Simulation summary

Q: What does r²SCAN give for Ca3(BO3)2 (R-3c)?
A: The specific heat cv at 298 K is 0.777 J g⁻¹ K⁻¹.